Computed values

Compound; Space group; System; Functional; Remark; Result
MnCaCsCl6; No. 5; I at the Cl position (ICl) (site 1 of 3), 1 in 18; evGW@r2SCAN; -; calculated highest occupied to lowest unoccupied eigenvalue gap 4.081 eV
ordered MoS1.5Te0.5; No. 25; Fe at the Mo position (FeMo) (site 4 of 4), 1 in 8; vdW-DF-C09; -; calculated highest occupied to lowest unoccupied eigenvalue gap 0.000 eV
V2CaO5; No. 59; Fe at the vanadium position (Fe(V)), 1 in 8; HSE; not the ground state; "calculated highest occupied to lowest unoccupied eigenvalue gap 1.742 eV; total magnetic moment per cell 11 μ_B; max. atomic spin moment ms 3.866 μ_B"
ZrS3; No. 11; Co at the S position (CoS) (site 1 of 3), 1 in 24; HSE; -; "calculated highest occupied to lowest unoccupied eigenvalue gap 0.529 eV; total magnetic moment per cell 1 μ_B; max. atomic spin moment ms 1.672 μ_B"
Cs2Cd2SPo2; C2/m; neutral Cd vacancy, 28-atom cell; HSE; -; calculated highest occupied to lowest unoccupied eigenvalue gap 0.000 eV
Y5LaN6; No. 12; Hf at the Y position (HfY) (site 2 of 3), 1 in 20; GGA-PBEsol; -; calculated highest occupied to lowest unoccupied eigenvalue gap 0.000 eV
M-type GdTaO4; C2/c; Re substituting for Ta, 12.5% Re; HSE; -; "calculated highest occupied to lowest unoccupied eigenvalue gap 2.525 eV; total magnetic moment per cell 58 μ_B; max. atomic spin moment ms 6.947 μ_B"
Ga6NP5; No. 156; neutral Ga monovacancy (VGa) (site 2 of 6), 48-atom cell; r2SCAN+D4; -; calculated highest occupied to lowest unoccupied eigenvalue gap 0.000 eV
Cu2BeSiTe4; No. 121; Mn at the Cu position (MnCu), 1 in 8; LDA; doubtful: the moment doesn't fit the electron count, so bands are partly filled on this k-mesh; calculated highest occupied to lowest unoccupied eigenvalue gap 0.000 eV
KNa2PO3S; Cm; Sb substituting for S, 1 in 4; DD-r2SCANH; -; "calculated highest occupied to lowest unoccupied eigenvalue gap 2.997 eV; total magnetic moment per cell 1 μ_B; max. atomic spin moment ms 0.303 μ_B"
sillimanite (Al2SiO5); Pnma; V substituting for Si, 1 in 4; HISS; -; "calculated highest occupied to lowest unoccupied eigenvalue gap 4.357 eV; total magnetic moment per cell 1 μ_B; max. atomic spin moment ms 0.772 μ_B"
chalcopyrite CuInS2; I-42d; Ga substituting for Cu, 1 in 8; GGA-PBEsol; -; calculated highest occupied to lowest unoccupied eigenvalue gap 0.000 eV